Calculated properties

the Σ3 (55-7)/(-1-13)[1-10] asymmetric tilt grain boundary in rock-salt TiN by r²SCAN -> min. N-N interatomic distance, d_min 2.41 Å, minimum N-Ti distance 1.98 Å, min. Ti-Ti interatomic distance, d_min 2.51 Å
gas-phase dissociation RhMeCl2 → RhMeCl + Cl by CCSD(T)//ωB97X-D3(BJ) (remark: not checked against measurements; a ground state's spin is unsure) -> ΔE_diss(0 K) 3.02 eV
a-In–Ga–Zn–O with cation ratio In:Ga:Zn = 1:1:4, Zn atom (bonded to 3 O and 1 H; to 4 O without the defect; 2.02 Å from the defect) at an O vacancy holding one H (charge +1; as H on metal; the missing O was bonded to 4 Zn; nearest metals Zn at 2.0 Å, Zn at 2.0 Å, Zn at 2.0 Å, Zn at 3.0 Å and Zn at 3.4 Å) by r²SCAN (remark: such values missed their lab check; a learned potential made the glass) -> C_Q(⁶⁷Zn) 37.6 MHz, η (EFG) 0.72
oxo-transfer reaction MoO2Br2 + CO → MoOBr2 + CO2 in the gas phase by ωB97X-D3(BJ) -> activation entropy at 298 K and 1 bar relative to the separated reactants on the singlet surface -149.8 J/(mol K), ΔZPE‡ (singlet, relative to separated reactants) 5.5 kJ/mol
step from cyclo[C(CHCH3)CCHCHCH]* and O* (initial state) to cyclo[C(CHCH2)CCHCHCH]* and OH* (final state) on the Ru(10-15) facet by RPBE//rev-vdW-DF2 (remark: not checked against measurements) -> surface reaction energy ΔE, each adsorbate in its own cell -0.19 eV
rock salt-type Al0.67Sc0.33N:In (2.08% of cations), fully relaxed Al31Sc16InN48 supercell, one special quasi-random structure by PBEsol (remark: not checked against measurements) -> unit-cell parameter a 4.226 Å
adsorbed SiHF on Si-terminated C54-TiSi2(111) by RPBE//rev-vdW-DF2 (remark: the same calculation in rev-vdW-DF2 missed its lab check) -> formation energy w.r.t. HF(g) + SiH4(g) + H2(g) -1.10 eV
CH3O(a) → CH3(a) + O(a) on the W(110) facet by rev-vdW-DF2 (remark: this method missed its lab check) -> activation energy from the adsorbed reactant 1.12 eV
gas-phase reaction SnHI3⁻ → SnI3 + H⁻ by ωB97M-V//ωB97X-D3(BJ) (remark: not checked against measurements) -> dissociation energy D_0 4.19 eV
substitutional Mn on the Al site at the 180° domain wall lying in the (10-10) plane of wurtzite AlN, zigzag inversion domain wall IDB*, defect charge -1, one defect in every 93 Å² of wall plane, wall held planar throughout its motion by PBEsol on r2SCAN+rVV10 geometries (remark: not checked against measurements) -> Eb of the pristine domain wall (same wall area) 2.868 eV
aqueous [B(HPO4)(OH)2]⁻, trigonal planar, singlet, ligand bound by 1 phosphoryl O, protonated at phosphoryl O; ligand, in any protonation state: phosphate by ωB97M-V/SMD//B3LYP-D4 with no outer waters -> B charge in Knizia's intrinsic atomic orbital scheme 0.98 e, net charge on the HPO4 ligand from IAO population analysis -1.30 e, mean IAO charge of the hydroxo ligands -0.34 e, q_IAO(most positive H) 0.428 e
Si(100)-(2×1), with one Cl on each dimer atom, etch step (*Si)2SiCl2 + HCl(g) → (*Si)SiCl3 + *SiH (HCl breaking the Si-Si back bond; once the site has reacted with 1 Cl2), 1.18 nm² cell by RPBE//r2SCAN+rVV10 (remark: not checked against measurements; includes the strain of a crowded layer) -> energy of adsorption before the reaction step (negative if bound) 0.08 eV, energy of reaction, separated reactants to product -0.37 eV
TaC (Fm-3m, no. 225), neutral carbon-site vacancy, μ_C taken from the elemental phase by RPBE on rescaled r2SCAN geometries (remark: not checked against measurements) -> energy of formation 0.38 eV
amorphous HfO2 film surface with an areal OH density of 6.7/nm², tetrakis(ethylmethylamido)hafnium adsorbed on a full inhibitor layer of butylphosphonic acid (bound by BuPO3H2 + OH* → PC4H10O3* + H2O; 3.3 per nm²), 1.19 nm² surface unit cell by r2SCAN+rVV10 (remark: one patch of a glass that a learned potential made) -> smallest adsorbate–inhibitor H–H separation 2.23 Å, z(Hf, precursor) − z(top heavy atom, undisturbed layer) 3.3 Å, sum of the Bader net atomic charges over the adsorbed molecule 0.02 e
a-InZnO (In:Zn = 1:5), O atom (bonded to 1 In and 3 Zn; 2.93 Å from the defect) at interstitial H (charge -1; as a hydroxyl; nearest metals Zn at 2.3 Å, Zn at 2.4 Å, Zn at 2.4 Å, Zn at 2.5 Å and In at 2.8 Å) by r²SCAN (remark: such values missed their lab check; a learned potential made the glass; it may ionize in a larger cell; metals trap two of the electrons, and in HSE06 such forms are almost never as stable as charge +1) -> electric quadrupole coupling constant C_Q of the O-17 nucleus -1.40 MHz, η (EFG) 0.76
Al_Ti substitutional defect in the Ti3AlC(001)/m-HfO2(001)/Ti3AlC(001) heterostructure, in the outermost electrode layer at interface 1, site coordinated by 4 Al, 1 C and 1 O, areal density 7.5×10¹³ cm⁻² by r²SCAN (remark: one site in one model; not checked against measurements) -> formation enthalpy at the electrode's Fermi energy, relative to fcc Al and hcp Ti metals 1.12 eV